Within r2SCAN with HSE06's shift, amorphous Al0.59Si0.24Hf0.17O1.7 (remark: a learned potential made the glass) is found to have a theoretical Tauc bandgap Eg of 6.11 eV and a n(633 nm) of 1.706.
Within r2SCAN+rVV10, amorphous In6Se94 (remark: a learned potential made the glass) is found to have a mass density of 4.408 g/cc, a Young's modulus (Y) of 13.7 GPa, a mean coordination number of 2.20, an avg. bond length of 2.429 Å and a formation energy relative to the pure elements of 0.00648 eV/atom.
Within r2SCAN meta-GGA, amorphous Hf0.54Si0.24Ti0.11Zr0.11Ox (remark: a learned potential made the glass) is found to have a zero-frequency dielectric constant of 15.8.
amorphous Ge0.37Se0.3Te0.28Sb0.05 was studied in r2SCAN meta-GGA (remark: a learned potential made the glass), where its zero-frequency dielectric constant equals 20.2.
Within r2SCAN+rVV10, amorphous Ge0.37Se0.3As0.28Sb0.05 (remark: a learned potential made the glass) is found to have a mass density of 4.933 g/cc, a Young's modulus (Y) of 35.0 GPa, a mean coordination number of 3.11, an avg. bond length of 2.485 Å and a formation energy relative to the pure elements of -0.0180 eV/atom.
Within r2SCAN with HSE06's shift, amorphous Ta0.73Hf0.19La0.08O2.33 (remark: a learned potential made the glass) is found to have a theoretical Tauc bandgap Eg of 4.84 eV and a n(633 nm) of 2.071.
Within r2SCAN+rVV10, amorphous Al0.58B0.34Si0.08O1.54 (remark: a learned potential made the glass) is found to have a mass density of 2.687 g/cc, a Young's modulus (Y) of 98.6 GPa, an avg. CN of cations of 4.03, an avg. bond length of 1.686 Å and a formation energy relative to the pure elements of -2.94 eV/atom.
amorphous aluminum zirconium silicon oxynitride (Zr/(Al+Zr+Si) = 0.29, Si/(Al+Zr+Si) = 0.07, N/(N+O) = 0.28) was studied in r2SCAN+rVV10 (remark: a learned potential made the glass), where its mass density equals 3.851 g/cc, its Young's modulus (Y) equals 156 GPa, its avg. CN of cations equals 4.76, its avg. bond length equals 1.933 Å and its formation energy relative to the pure elements equals -2.73 eV/atom.
Within r2SCAN+rVV10, amorphous La0.37Sc0.24Ti0.23Zr0.16O1.69 (remark: a learned potential made the glass) is found to have a mass density of 5.190 g/cc, a Young's modulus (Y) of 117 GPa, an avg. CN of cations of 6.39, an avg. bond length of 2.244 Å and a formation energy relative to the pure elements of -3.69 eV/atom.
Within r2SCAN meta-GGA, amorphous Si0.55Ca0.28Zr0.17O1.72 (remark: a learned potential made the glass) is found to have a zero-frequency dielectric constant of 9.15.
Within r2SCAN+rVV10, amorphous Ga62In38 oxide (remark: a learned potential made the glass) is found to have a mass density of 5.925 g/cc, a Young's modulus (Y) of 112 GPa, an avg. CN of cations of 5.02, an avg. bond length of 2.008 Å and a formation energy relative to the pure elements of -1.92 eV/atom.
amorphous Se0.84Ge0.09Te0.07 was studied in r2SCAN with HSE06's shift (remark: a learned potential made the glass), where its n(1550 nm) equals 2.706.
Within r2SCAN with HSE06's shift, amorphous Si71P15Zr14 oxide (remark: a learned potential made the glass) is found to have a theoretical Tauc bandgap Eg of 6.02 eV and a n(633 nm) of 1.561.
Within r2SCAN+rVV10, amorphous Hf40Al36Ti24 oxide (remark: a learned potential made the glass) is found to have a mass density of 6.243 g/cc, a Young's modulus (Y) of 146 GPa, an avg. CN of cations of 5.63, an avg. bond length of 1.983 Å and a formation energy relative to the pure elements of -3.45 eV/atom.
Within r2SCAN+rVV10, amorphous In0.47Zn0.32Si0.13Sn0.08O1.45 (remark: a learned potential made the glass) is found to have a mass density of 5.935 g/cc, a Young's modulus (Y) of 105 GPa, an avg. CN of cations of 4.99, an avg. bond length of 2.047 Å and a formation energy relative to the pure elements of -1.91 eV/atom.
Within r2SCAN+rVV10, amorphous Hf0.6Al0.26La0.14O1.8 (remark: a learned potential made the glass) is found to have a mass density of 7.679 g/cc, a Young's modulus (Y) of 137 GPa, an avg. CN of cations of 6.02, an avg. bond length of 2.117 Å and a formation energy relative to the pure elements of -3.63 eV/atom.
amorphous Te0.58Se0.22As0.1Sb0.1 was studied in r2SCAN with HSE06's shift (remark: a learned potential made the glass), where its n(1550 nm) equals 4.462.
amorphous In–Sn–Si–O (16.6 at.% In, 15.2 at.% Sn, 4.3 at.% Si and 63.9 at.% O) was studied in r2SCAN with HSE06's shift (remark: a learned potential made the glass), where its n(633 nm) equals 2.010.
amorphous In0.76Si0.13Sn0.06W0.05O1.67 was studied in r2SCAN with HSE06's shift (remark: a learned potential made the glass), where its theoretical Tauc bandgap Eg equals 2.87 eV and its n(633 nm) equals 2.020.
amorphous In0.5Zr0.26Sn0.24O1.75 was studied in r2SCAN meta-GGA (remark: a learned potential made the glass), where its zero-frequency dielectric constant equals 16.0.
amorphous aluminum yttrium silicon oxynitride (Y/(Al+Y+Si) = 0.26, Si/(Al+Y+Si) = 0.14, N/(N+O) = 0.32) was studied in r2SCAN with HSE06's shift (remark: a learned potential made the glass), where its theoretical Tauc bandgap Eg equals 4.73 eV and its n(633 nm) equals 1.913.
amorphous silicon barium aluminum boron oxynitride (Ba/(Si+Ba+Al+B) = 0.06, Al/(Si+Ba+Al+B) = 0.05, B/(Si+Ba+Al+B) = 0.05, N/(N+O) = 0.22) was studied in r2SCAN+rVV10 (remark: a learned potential made the glass), where its mass density equals 2.644 g/cc, its Young's modulus (Y) equals 80.4 GPa, its avg. CN of cations equals 4.13, its avg. bond length equals 1.790 Å and its formation energy relative to the pure elements equals -2.49 eV/atom.
amorphous Hf62Sr38 oxynitride with 40% N was studied in r2SCAN meta-GGA (remark: a learned potential made the glass), where its zero-frequency dielectric constant equals 18.4.
Within a learned potential, amorphous Se0.525Ge0.24Ga0.15S0.085 is found to have a mass density of 4.347 g/cc, an atom density of 36.33 atoms/nm³ and a mean coordination number of 2.907.
Within a learned potential, amorphous magnesium silicon oxynitride (Si/(Mg+Si) = 0.5, N/(N+O) = 0.28) is found to have a mass density of 2.792 g/cc, an atom density of 83.73 atoms/nm³ and a cation coordination number (average) of 4.399.
Within r2SCAN with HSE06's shift, amorphous silicon yttrium calcium oxynitride (Y/(Si+Y+Ca) = 0.31, Ca/(Si+Y+Ca) = 0.05, N/(N+O) = 0.58) (remark: a learned potential made the glass) is found to have a theoretical Tauc bandgap Eg of 4.35 eV and a n(633 nm) of 1.995.
Within r2SCAN+rVV10, amorphous C71H15Si14 at 2.812 g/cm³ (remark: a learned potential made the glass) is found to have a Young's modulus (Y) of 352 GPa, a mean coordination number of 3.71, an avg. bond length of 1.658 Å, a formation energy relative to the pure elements of 0.469 eV/atom and a hydrostatic pressure of 14 GPa.
Within r2SCAN meta-GGA, amorphous Ni60Ti33Al7 (remark: a learned potential made the glass) is found to have a mass density of 6.956 g/cc, a mean coordination number of 12.3, an avg. bond length of 2.619 Å and a formation energy relative to the pure elements of -0.349 eV/atom.
Within r2SCAN+rVV10, amorphous silicon-nitrogen-hydrogen (79 at.% Si, 11 at.% N and 10 at.% H, 2.283 g/cc) (remark: a learned potential made the glass) is found to have a Young's modulus (Y) of 111 GPa, an avg. bond length of 2.245 Å, a formation energy relative to the pure elements of 0.0497 eV/atom and a hydrostatic pressure of -0.076 GPa.
amorphous Hf0.51Ti0.32Al0.17O1.92 was studied in r2SCAN with HSE06's shift (remark: a learned potential made the glass), where its theoretical Tauc bandgap Eg equals 4.38 eV and its n(633 nm) equals 2.138.
Within r2SCAN with HSE06's shift, amorphous Te0.54As0.19Ge0.17Si0.1 (remark: a learned potential made the glass) is found to have a n(1550 nm) of 3.889.
amorphous Al0.52Y0.4Si0.08O1.54 was studied in r2SCAN with HSE06's shift (remark: a learned potential made the glass), where its theoretical Tauc bandgap Eg equals 5.87 eV and its n(633 nm) equals 1.771.